Simulation summary

We ran WC on full-Heusler FeCo2Ga and found that its net magnetic moment is 1.2 μB/atom. As measured, it has a saturation moment per atom of 1.29 μB (at 4.2 or 5 K).
We ran PBEsol on EuAu (Cmcm, #63) (+0.8% isotropic strain within the (001) plane) and found that its net magnetic moment is 3.6 μB/atom.
We ran r²SCAN on CrIr7 (Fm-3m, #225) (+3% isotropic strain within the (111) plane) and found that its net magnetic moment is 0.2 μB/atom.
When Fe4Ir8In3Ga (Pm-3m) is calculated with r²SCAN-L, the net magnetic moment is 1.1 μB/atom.
When CoPd2Ni9 (P4/mmm, #123) is calculated with MS-B86bl, the net magnetic moment is 0.7 μB/atom.
We ran r²SCAN on MnNi3Co3Pt (P4mm, #99) and found that its net magnetic moment is 1.5 μB/atom.
We ran HISS on RhMn3Ag2 (Amm2, #38) (remark: not the ground state) and found that its net magnetic moment is 2.3 μB/atom.
When CoAu3In3Sn (Pmm2, #25) (alternating spin-up and spin-down (010) planes) is calculated with r²SCAN, the net magnetic moment is 0.0 μB/atom.
We ran MS2 on Fe2Cu3Ge (P63/mmc, #194) and found that its net magnetic moment is 0.9 μB/atom.
We ran optB86b-vdW+U on GdSnO (P4/nmm, #129) and found that its net magnetic moment is 2.3 μB/atom.
We ran HSE06 on CaWMnP2 (I-4m2, #119) and found that its net magnetic moment is 0.6 μB/atom.
When Ta4V5 (P-3m1) (on the lattice of Ta4Nb5) is calculated with r²SCAN, the net magnetic moment is 0.8 μB/atom.